Calculated properties

formula; case; functional; remark; average bond length around Al [Å]; Al off-center displacement [Å]; mean bond distance between the atom to be replaced and its first neighbours in the perfect host crystal [Å]
GaN (P63mc) with Al on 6.25% of the Ga sites (2.7×10²¹ cm⁻³); periodic array of neutral dopants, at the undoped r2SCAN lattice, site symmetry 3m; r²SCAN; not checked against measurements; 1.899; 0.00; 1.948